First-principles data

We ran HSE on B on In's site in bixbyite In2O3 (space group Ia-3) (on the 24d site with 6 O neighbours at a mean 2.19 Å) (remark: the carriers may be the host's own; a charge may not be stable; the host's gap may be too narrow) and found that its transition level (4+/2+) above Ev is 0.48 eV, its transition level (4+/2+) below Ec is 2.13 eV, its transition level (2+/0) above Ev is 1.15 eV and its transition level (2+/0) below Ec is 1.45 eV. When a Mn interstitial in monoclinic gallium oxide is calculated with HSE (remark: a lower state may be missing; less sure for a partly filled d or f shell; the host's gap may be too narrow; this method missed its lab check), the transition level (4+/2+) above Ev is 1.47 eV, the transition level (4+/2+) below Ec is 2.75 eV, the double donor level (2+/+) above Ev is 4.06 eV and the double donor level (2+/+) below Ec is 0.17 eV. When substitutional defect Co_Mo in an unsupported 2H-MoTe2 sheet one monolayer thick is calculated with r2SCAN+rVV10 + SOC (remark: such values missed their lab check), the acceptor level (0/-) above Ev is 0.78 eV, the acceptor level (0/-) below Ec is 0.26 eV, the ε(0/-1) − E_vac is -4.17 eV, the double acceptor level (-/2-) above Ev is 1.42 eV, the double acceptor level (-/2-) below Ec is -0.38 eV and the ε(-1/-2) − E_vac is -3.52 eV. We ran DD-RSH-CAM on P on Pb's site in tetragonal PbTiO3 (space group P4mm) (remark: this method missed its lab check) and found that its transition level (3+/+) above Ev is 1.83 eV, its transition level (3+/+) below Ec is 2.05 eV, its donor level (+/0) above Ev is 2.78 eV and its donor level (+/0) below Ec is 1.10 eV. We ran HSE on C on N's site in wurtzite AlN (space group P63mc) (net spin 2 μB at charge +1 and 1 μB at charge 0) and found that its donor level (+/0) above Ev is 0.71 eV and its donor level (+/0) below Ec is 4.89 eV. We ran r2SCAN+rVV10 + SOC on Hf_W–H_ad defect pair in a free-standing trigonal-prismatic (2H) WSe2 monolayer (remark: the same atoms are lower as another defect; such values missed their lab check) and found that its acceptor level (0/-) above Ev is 0.43 eV, its acceptor level (0/-) below Ec is 0.99 eV and its ε(0/-1) − E_vac is -4.66 eV. We ran HSE on Hf-site Ga in HZO (space group Pc, #7) (spin state with total moment 2 μB for defect charge +1 and 1 μB for defect charge 0, metastable form of the defect at charge +1) (remark: the same atoms are lower as another defect; the host itself traps this carrier about as well) and found that its donor level (+/0) above Ev is 0.47 eV and its donor level (+/0) below Ec is 5.15 eV. We ran DD-r2SCAN on O-site N in rutile germanium dioxide (most stable geometry for each charge state) (remark: not checked against measurements) and found that its acceptor level (0/-) above Ev is 3.03 eV, its linear pressure coefficient of ε(0/-1) − E_VBM is 4 meV/GPa and its d[EC − ε(0/-1)]/dP is 48 meV/GPa.